Calculated properties

Q: What does r2SCAN+rVV10 give for Mn/GaS monolayer with one upper-face S monovacancy (one Mn atom, no substrate) (saddle-point geometry for through-sheet diffusion)?
A: The z (mid-plane of the sheet = 0) is -1.57 Å, the Bader charge on the Mn atom is 0.87 e, the Mn magnetic moment (Hirshfeld) is 3.66 μ_B, the total spin magnetic moment is 3 μ_B, the nearest-neighbour Mn–S distance is 2.24 Å and the nearest-neighbour Mn–Ga distance is 2.41 Å.

Task: estimate the r2SCAN+rVV10 result for single K atom on freestanding monolayer 1H-WSe2 with an O_Se substitutional defect in the upper face (saddle-point geometry for through-sheet diffusion).
Answer: z (mid-plane of the sheet = 0) -0.61 Å, Bader charge on the K atom 0.63 e, K magnetic moment (Hirshfeld) 0.03 μ_B, total spin magnetic moment 1 μ_B, nearest-neighbour K–O distance 2.33 Å and nearest-neighbour K–W distance 2.46 Å